PW91 gives a neutral Bi vacancy (site 2 of 2) in a sheet of Bi2InSbTe6 (20-atom cell) (remark: doubtful: the moment doesn't fit the electron count, so bands are partly filled on this k-mesh) a net spin magnetisation per cell of 0.699 Bohr magnetons and a maximum local spin moment of 0.075 Bohr magnetons. GGA-PBEsol predicts that a neutral P vacancy (site 2 of 5) in Ga3Al2P5 (Cm) (30-atom cell) (remark: doubtful: the moment doesn't fit the electron count, so bands are partly filled on this k-mesh) has a net spin magnetisation per cell of 0.874 Bohr magnetons and a maximum local spin moment of 0.050 Bohr magnetons. WC gives a neutral vacancy on the barium sublattice in BaZrO$_3$ (#123) (+1.5% biaxial strain in the (001) plane, 30-atom supercell) (remark: doubtful: the moment doesn't fit the electron count, so bands are partly filled on this k-mesh) a net spin magnetisation per cell of 1.87 Bohr magnetons and a maximum local spin moment of 0.156 Bohr magnetons. optB88-vdW predicts that a nitrogen-on-oxygen substitution in CrReO$_4$ (#215) (N doping level: 12.5%) has a net spin magnetisation per cell of 9 Bohr magnetons and a maximum local spin moment of 3.810 Bohr magnetons. DFT-LDA predicts that a zinc-on-gallium substitution in Sc$_2$InGaO$_6$ (#146) (1 out of 4) has a net spin magnetisation per cell of 1 Bohr magnetons and a maximum local spin moment of 0.116 Bohr magnetons. GGA-PBE gives a nitrogen-on-oxygen substitution (1-fold site) in tetragonal PbTiO$_3$ (#99) (doped with 8.33% nitrogen and biaxially strained by +0.5% in the (001) plane) (remark: doubtful) a net spin magnetisation per cell of 0.167 Bohr magnetons and a maximum local spin moment of 0.068 Bohr magnetons. DFT-LDA predicts that a neutral P vacancy in BP (Imm2) (under -1.2% of biaxial strain in the (110) plane, 32-atom cell) (remark: doubtful) has a net spin magnetisation per cell of 0.329 Bohr magnetons and a maximum local spin moment of 0.034 Bohr magnetons. GGA-PBE gives a neutral aluminum antisite on the arsenic site in ordered AlAs$_{0.5}$P$_{0.5}$ (#115) (32-site supercell) a net spin magnetisation per cell of 1.99 Bohr magnetons and a maximum local spin moment of 0.192 Bohr magnetons. GGA-PBEsol gives a neutral selenium interstitial in MnSe (#166) (28-site supercell) a net spin magnetisation per cell of 2 Bohr magnetons and a maximum local spin moment of 3.989 Bohr magnetons. GGA-PBEsol gives Hg substituting for In in InGa3Al2N6 (P-4m2) (1 in 4) (remark: doubtful) a net spin magnetisation per cell of 0.335 Bohr magnetons and a maximum local spin moment of 0.056 Bohr magnetons. GGA-PBE predicts that a tantalum-on-hafnium substitution in hafnon (HfSiO$_4$) (1 out of 6) has a net spin magnetisation per cell of 1 Bohr magnetons and a maximum local spin moment of 0.741 Bohr magnetons. WC gives a carbon-on-nitrogen substitution (next to 4 Ga) in InGa$_2$N$_3$ (#186) (C doping level: 5.56%) (remark: doubtful) a net spin magnetisation per cell of 0.001 Bohr magnetons and a maximum local spin moment of 0.000 Bohr magnetons.